Computed values

At the r2SCAN level, BaCuGa$_5$Pt (Imm2, orthorhombic) shows a barium 5d density of states at the Fermi energy per eV per barium atom of 0.33, a platinum 5d density of states at the Fermi energy per eV per platinum atom of 0.25, a copper 3d density of states at the Fermi energy per eV per copper atom of 0.13, a gallium 4s density of states at the Fermi energy per eV per gallium atom of 0.082 and a gallium 4p density of states at the Fermi energy per eV per gallium atom of 0.28. At the r2SCAN level, Y3Cu2 (P4/mbm) shows an yttrium 4d density of states at the Fermi energy per eV per yttrium atom of 1.17 and a copper 3d density of states at the Fermi energy per eV per copper atom of 0.097. At the r2SCAN level, CoRh$_2$Sc$_5$ (Pbam, orthorhombic) shows a scandium 3d density of states at the Fermi energy per eV per scandium atom of 0.41, a cobalt 3d density of states at the Fermi energy per eV per cobalt atom of 0.17 and a rhodium 4d density of states at the Fermi energy per eV per rhodium atom of 0.16. At the r2SCAN level, D024 ZrPd3 (P63/mmc) shows a zirconium 4d density of states at the Fermi energy per eV per zirconium atom of 0.27 and a palladium 4d density of states at the Fermi energy per eV per palladium atom of 0.073. At the r2SCAN level, HfOsSi (Ima2, orthorhombic) shows a hafnium 5d density of states at the Fermi energy per eV per hafnium atom of 0.24, an osmium 5d density of states at the Fermi energy per eV per osmium atom of 0.36 and a silicon 3p density of states at the Fermi energy per eV per silicon atom of 0.088. According to r2SCAN, Cu$_5$Mg (C2/m, monoclinic) has a copper 3d density of states at the Fermi energy per eV per copper atom of 0.088. According to r2SCAN, Ag5Au4Zn2 (P2/m) has a silver 4d density of states at the Fermi energy per eV per silver atom of 0.037, a gold 5d density of states at the Fermi energy per eV per gold atom of 0.068 and a zinc 3d density of states at the Fermi energy per eV per zinc atom of 0.005. At the r2SCAN level, In$_4$MgSc$_5$ (Pmmm, orthorhombic) shows a scandium 3d density of states at the Fermi energy per eV per scandium atom of 0.82, an indium 5s density of states at the Fermi energy per eV per indium atom of 0.011 and an indium 5p density of states at the Fermi energy per eV per indium atom of 0.22. According to r2SCAN, La$_5$O$_{12}$Sn$_2$ (C2/m, monoclinic) has a lanthanum 5d density of states at the Fermi energy per eV per lanthanum atom of 0.038, a lanthanum 4f density of states at the Fermi energy per eV per lanthanum atom of 0.051, a tin 5s density of states at the Fermi energy per eV per tin atom of 0.001, a tin 5p density of states at the Fermi energy per eV per tin atom of 0.005 and an oxygen 2p density of states at the Fermi energy per eV per oxygen atom of 0.74. At the r2SCAN level, Co$_5$Ga$_4$W (P4/mmm, tetragonal) shows a tungsten 5d density of states at the Fermi energy per eV per tungsten atom of 0.53, a cobalt 3d density of states at the Fermi energy per eV per cobalt atom of 0.32, a gallium 4s density of states at the Fermi energy per eV per gallium atom of 0.009 and a gallium 4p density of states at the Fermi energy per eV per gallium atom of 0.084. According to r2SCAN, Sc2Mg2Pd3 (R-3m) has a scandium 3d density of states at the Fermi energy per eV per scandium atom of 0.97 and a palladium 4d density of states at the Fermi energy per eV per palladium atom of 0.10. At the r2SCAN level, LaMg$_3$Pt$_3$Y$_2$ (Amm2, orthorhombic) shows a lanthanum 5d density of states at the Fermi energy per eV per lanthanum atom of 1.26, a lanthanum 4f density of states at the Fermi energy per eV per lanthanum atom of 0.14, an yttrium 4d density of states at the Fermi energy per eV per yttrium atom of 1.13 and a platinum 5d density of states at the Fermi energy per eV per platinum atom of 0.15. According to r2SCAN, Cu$_8$Ge$_3$ (C2/m, monoclinic) has a copper 3d density of states at the Fermi energy per eV per copper atom of 0.11, a germanium 4s density of states at the Fermi energy per eV per germanium atom of 0.099 and a germanium 4p density of states at the Fermi energy per eV per germanium atom of 0.46. At the r2SCAN level, Ge$_2$Hf$_2$V (P4/mbm, tetragonal) shows a hafnium 5d density of states at the Fermi energy per eV per hafnium atom of 0.53, a vanadium 3d density of states at the Fermi energy per eV per vanadium atom of 1.05, a germanium 4s density of states at the Fermi energy per eV per germanium atom of 0.007 and a germanium 4p density of states at the Fermi energy per eV per germanium atom of 0.068. At the r2SCAN level, InMg$_4$Ni (C2/c, monoclinic) shows a nickel 3d density of states at the Fermi energy per eV per nickel atom of 0.38, an indium 5s density of states at the Fermi energy per eV per indium atom of 0.070 and an indium 5p density of states at the Fermi energy per eV per indium atom of 0.69. According to r2SCAN, MgPd$_9$Ti$_2$ (P4/mmm, tetragonal) has a titanium 3d density of states at the Fermi energy per eV per titanium atom of 0.68 and a palladium 4d density of states at the Fermi energy per eV per palladium atom of 0.45.